DFT results

Task: estimate the r2SCAN on r2SCAN+rVV10 geometries result for a free-standing (0001) film of 7 cation layers cut from wurtzite (P63mc) GaN (2×2 cell, with 3 × (OH⁻ added on the positive face and H⁺ added on the negative face), doped with 1 Sc for Ga per 35 Å² cell, dopants in the middle layers) (remark: not checked against measurements).
Answer: solution energy (taking up rock-salt ScN and giving off wurtzite GaN) 1.175 eV per Sc